Calculated properties

the gas-phase reaction SiCl → Si + Cl by a collision-limit estimate on ωB97M-V//PBE0-D3(BJ) (remark: not checked against measurements) => common logarithm of an upper bound on the high-pressure-limit rate constant in s⁻¹ at 200 °C -32.9, common logarithm of an upper bound on the high-pressure-limit rate constant in s⁻¹ at 300 °C -24.6, common logarithm of an upper bound on the high-pressure-limit rate constant in s⁻¹ at 400 °C -18.7
gas-phase reaction Te(SiMe3)Cl → TeCl + SiMe3 by a collision-limit estimate on CCSD(T)//PBE0-D3(BJ) (remark: not checked against measurements; spin-orbit coupling is treated only roughly) => common logarithm of an upper bound on the high-pressure-limit rate constant in s⁻¹ at 200 °C -12.7, common logarithm of an upper bound on the high-pressure-limit rate constant in s⁻¹ at 300 °C -7.4, common logarithm of an upper bound on the high-pressure-limit rate constant in s⁻¹ at 400 °C -3.6